DFT results

1. orthorhombic TiNb$_6$Rh (No. 65): r2SCAN average Bader charge of Ti 0.91 e, average Bader charge of Nb 0.12 e, average Bader charge of Rh -1.62 e
2. trigonal Cs$_2$TiF$_6$ (No. 164): r2SCAN average Bader charge of Cs 0.94 e, average Bader charge of Ti 2.53 e, average Bader charge of F -0.74 e
3. GdB3O6 (C2/c): r2SCAN average Bader charge of Gd 2.30 e, average Bader charge of B 2.44 e, average Bader charge of O -1.60 e
4. Sr3In2(PO4)4 (P21/c): r2SCAN average Bader charge of Sr 1.70 e, average Bader charge of In 2.12 e, average Bader charge of P 3.87 e, average Bader charge of O -1.55 e